[r2SCAN+D3(BJ)] AuBr (P42/ncm): CBM effective mass = 0.71 mₑ
[optB88-vdW] GeTi₂O₆ (#21) (remark: doubtful): CBM effective mass = 1.56 mₑ
[DFT-LDA] Ge₄SSe₂Te (#6), +2% equibiaxial strain in (001): CBM effective mass = 0.23 mₑ
[DFT (PBE)] SnSi₅C₆ (#156): CBM effective mass = 0.46 mₑ
[vdW-DF-C09] Y₂ScInN₄ (#160), -3% equibiaxial strain in (0001): CBM effective mass = 0.33 mₑ
[DFT-LDA] monoclinic ZrO2 (P21/c), -2.25% biaxial strain in the (010) plane: CBM effective mass = 1.20 mₑ
[DFT (PBE)] CaSrHfSnO₆ (#47): CBM effective mass = 0.34 mₑ
[revPBE] LaYLu2O6 (Pm), +2% uniaxial strain along [100]: CBM effective mass = 0.61 mₑ
[DFT-LDA] CsRbLiInCl₆ (#216): CBM effective mass = 0.47 mₑ
[PBE+D3(BJ)] ordered W₀.₇₅Mo₀.₂₅S₂ (#25), ε_biax = -1.5% in the (010) plane, all other strains zero (remark: doubtful): CBM effective mass = 0.56 mₑ
[DFT-LDA] Li₂GeS₃ (#9), strained +1.12% in shear between [001] and [010]: CBM effective mass = 0.52 mₑ
[r2SCAN meta-GGA] ordered In₀.₅Ga₀.₅S, ultrathin sheet: CBM effective mass = 0.23 mₑ